Task: estimate the GGA-PBEsol result for a (1 1 0)-oriented ordered Mg0.5Cd0.5S surface (space group #26) (14.1 Å thick).
Answer: ionisation energy 6.2 eV

Task: estimate the r²SCAN result for a (1 0 0)-oriented AgIn2AsSe2 surface (space group #119) (8.5 Å thick).
Answer: ionisation energy 4.7 eV

Task: estimate the GGA-PBEsol result for a neutral platinum vacancy in a sheet of SnPt2O6 (27-atom host supercell) (remark: doubtful).
Answer: ionisation energy 7.5 eV

Task: estimate the HSE12 result for an atomically thin sheet of BiSF (space group #156) (1 monolayer) (remark: doubtful).
Answer: ionisation energy 7.8 eV

Q: What does LDA give for a (1 0 0)-oriented In2AlN3 surface (space group #119) (10.1 Å thick)?
A: The ionisation energy is 5.6 eV.

Task: estimate the LDA result for the (10-10) surface of Rb2CdSnCl6 (space group R-3) (4.4 Å film).
Answer: ionisation energy 6.6 eV

Task: estimate the HSE06 result for an atomically thin sheet of Sn2InSbSe5 (space group #36) (1 monolayer).
Answer: ionisation energy 5.3 eV

Task: estimate the GAM result for an atomically thin sheet of InAlS3.
Answer: ionisation energy 7.0 eV

Q: What does r²SCAN+rVV10 give for an atomically thin sheet of Bi2OS2 (space group #12) (1 monolayer)?
A: The ionisation energy is 5.5 eV.

Q: What does HSEsol give for a (0 1 0)-oriented SrScCuTe3 surface (space group #11) (8.4 Å thick)?
A: The ionisation energy is 5.3 eV.

Q: What does GGA-PBEsol give for a (1 0 0)-oriented KLiZnTe2 surface (space group #119) (17.3 Å thick)?
A: The ionisation energy is 4.4 eV.

Q: What does SG4 give for a (1 0 0)-oriented YAuO surface (space group #129) (5.7 Å thick)?
A: The ionisation energy is 3.5 eV.

Task: estimate the LDA result for a (0 0 1)-oriented RbBeF3 surface (space group #19) (12.5 Å thick).
Answer: ionisation energy 7.2 eV

Task: estimate the HSE06 result for a (1 0 0)-oriented Rb2NiSb2 surface (space group #63) (7.3 Å thick).
Answer: ionisation energy 3.0 eV

Q: What does HSEsol give for a (1 0 0)-oriented ordered In0.2Al0.8P0.2Sb0.8 surface (space group #82) (19.2 Å thick)?
A: The ionisation energy is 5.3 eV.

Q: What does SG4 give for a (1 1 0)-oriented Cu2HgGeS2Te2 surface (space group #42) (5.8 Å thick)?
A: The ionisation energy is 5.4 eV.

Q: What does LDA give for a (1 0 1)-oriented LaAuO surface (space group #129) (14.1 Å thick)?
A: The ionisation energy is 4.5 eV.

Q: What does r²SCAN give for a (11-20)-oriented film of HgAsP (about 9 Å thick, orientation given in the ordered crystal's axes, with bismuth in place of the outermost phosphorus)?
A: The ionisation energy is 4.1 eV.

Task: estimate the r²SCAN result for the (11-20) surface of GaBP2 (space group P3m1) (7.0 Å film).
Answer: ionisation energy 5.6 eV

Task: estimate the PBEsol+D3(BJ) result for a (1 1 0)-oriented ordered MgS0.5Se0.5 surface (space group #122) (6.1 Å thick).
Answer: ionisation energy 6.0 eV

Task: estimate the vdW-DF3-opt2 result for a (0 1 0)-oriented Ca5ZnO6 surface (space group #12) (10.0 Å thick).
Answer: ionisation energy 3.8 eV

Task: estimate the GGA-PBEsol result for an atomically thin sheet of HfSn2Se6.
Answer: ionisation energy 6.1 eV

Q: What does WC give for a (1 0 0)-oriented ordered Ga0.8Al0.2Sb surface (space group #82) (4.8 Å thick)?
A: The ionisation energy is 4.4 eV.

Q: What does r²SCAN+D4 give for an atomically thin sheet of CdSbO2F (space group #11) (thickness of 2 layers)?
A: The ionisation energy is 6.4 eV.

Task: estimate the r²SCAN result for the (110) surface of BeGeN2 (space group I-42d) (4.4 Å film).
Answer: ionisation energy 5.8 eV

Q: What does GGA-PBEsol give for a (1 1 1)-oriented Cs2ThCl6 surface (space group #225) (12.3 Å thick)?
A: The ionisation energy is 7.1 eV.

Q: What does HSE06+D3(BJ) give for an atomically thin sheet of ordered MoSSe0.5Te0.5 (space group #6) (thickness of 3 layers) (remark: doubtful)?
A: The ionisation energy is 4.2 eV.

Task: estimate the GGA-PBEsol result for a (100)-oriented film of K2NaScF6 (approx. thickness 12 Å, Cl instead of the outermost F).
Answer: ionisation energy 7.5 eV

Q: What does AM05 give for the (11-20) surface plane of CsIF6 (cesium hexafluoroiodate(V)) (space group #148) (4.1 Å thick)?
A: The ionisation energy is 7.3 eV.

Task: estimate the HSE06 result for a (11-20)-oriented BaCeN2 surface (space group #194) (3.6 Å thick).
Answer: ionisation energy 2.2 eV

Q: What does MS-B86bl give for a (10-11)-oriented Li2CaAg2P2 surface (space group #166) (7.3 Å thick)?
A: The ionisation energy is 3.3 eV.

Task: estimate the HISS+SOC result for a (1 0 1)-oriented Cs2TeCl4I2 surface (space group #139) (6.3 Å thick).
Answer: ionisation energy 6.4 eV